DFT results

| crystal | symmetry | method | fractional four-phonon contribution to the inverse lifetime of heat-carrying phonons at room temperature from Boltzmann transport theory at the r2SCAN level [%] |
|---|---|---|---|
| orthorhombic KNa2AgO2 | Pnnm | DFT (r2SCAN) | 9 |